First-principles data

Compound  Space group  System  Functional  Remark  Result  experiment
AlInCu2Se4  I-4  Mg dopant on an Al site  r2SCAN with HSE06 band edges  -  no. of unpaired electrons for defect charge 0 1; no. of unpaired electrons for defect charge -1 0.00  -
kesterite CZTSe  -  (001) surface plane, a half layer of CuZn termination above 2 Se  r2SCAN  -  γ_avg 0.71 J/m²; average tensile surface stress (τ11 + τ22)/2 -0.2 N/m  -
Ti0.75Sc0.25Pd2In  Fm-3m  disordered solid solution  r2SCAN  -  cell volume per atom 16.6 Å^3/atom  -
indium nitride  -  Mg dopant on an In site  r2SCAN with HSE06 band edges  -  (0/1-) charge transition level above the VBM 0.04 eV; (0/1-) charge transition level below the CBM 0.63 eV  InN (P63mc): defect level above the valence band 0.06 eV (for Mg, acceptor); InN (wurtzite, P63mc): defect level above the valence band 60 meV (for Mg, acceptor activation energy)
delafossite silver aluminate  R-3m  Sm dopant on an Ag site  r2SCAN with HSE06 band edges  further charges may be stable; 4f levels left out  (2+/1+) charge transition level above the VBM 2.08 eV; (2+/1+) charge transition level below the CBM 0.72 eV  -
marcasite-type RuTe2  Pnnm  Se on Te's site, in the growth that favours it most  r2SCAN with HSE06 band edges  -  defect formation enthalpy with the Fermi energy at midgap 0.28 eV  -
SrCa4O5  C2/m  (101) surface, ending in SrCa4O5 over SrCa4O5, from the bulk band edges  HSE06  -  CBM depth below vacuum -0.29 eV  -
Mg2CuO3  C2/m  (201) surface plane, O termination above CuMg2O  r2SCAN  -  Δz of surface O (positive away from the slab center) 0.04 Å  -
Cd2TeSe  P-4m2  (100) surface plane, CdTe termination above CdSe and, on the other side, CdSe termination above CdTe  r2SCAN+rVV10  -  γ_avg 0.40 J/m²; average tensile surface stress (τ11 + τ22)/2 0.3 N/m  -
CrSO4F  C2/c  (001) surface plane, a half layer of Cr termination above O, from the bulk band edges  r2SCAN+U  -  CBM depth below vacuum 6.10 eV  -
α-bismuth tetratitanate  -  O vacancy, Wyckoff position 8f (0.18, 0.26, 0.72)  DD-RSH-CAM  further charges may be stable  (2+/0) charge transition level above the VBM 3.16 eV; (2+/0) charge transition level below the CBM 1.30 eV  -
BeZn3Te4  I-42m  Zn on the Be site, at the allowed chemical potentials that minimize its formation energy  r2SCAN+rVV10 with HSE06 band edges  -  formation energy in the 0 charge state with the Fermi level at the valence band maximum 0.04 eV; formation energy in the -1 charge state with the Fermi level at the valence band maximum 3.29 eV; formation energy in the -2 charge state with the Fermi level at the valence band maximum 5.65 eV  -